First-principles data

Q: What does r2SCAN give for rhombohedral Ba₂NF (R-3m) (+2.4% biaxial strain in (0001), no Poisson relaxation)?
A: The calculated energy gap is 1.25 eV.

Q: What does r²SCANh give for half-Heusler HfIrSb?
A: The calculated energy gap is 1.93 eV.